Zr2NbO6 (No. 71) was studied in SevenNet-0 (machine-learned potential), where its minimum optical phonon frequency ω_min at the Γ point (imaginary modes negative) equals 63.07 1/cm.
CdSn5O6 (Pm) was studied in rVV10, where its a-axis lattice constant equals 5.935 Å, its b lattice parameter equals 3.447 Å, its c-axis lattice parameter equals 10.93 Å, its volumetric mass density equals 6.041 g cm⁻³, its ⟨dNN⟩ equals 2.163 Å and its conventional unit-cell parameter β equals 99.78 deg.
SiGe5N8 (No. 166) (+2.25% shear strain between [11-20] and [1-100]) was studied in PBEsol, where its E_strained − E_unstrained equals 3.074 meV per atom and its shearing stress equals 4.456 GPa.
Within rSCAN, Ga4VNbSc2Sb4 (No. 21) (remark: doubtful: it includes the strain energy of another functional's geometry) is found to have a formation enthalpy of -0.26 eV per atom.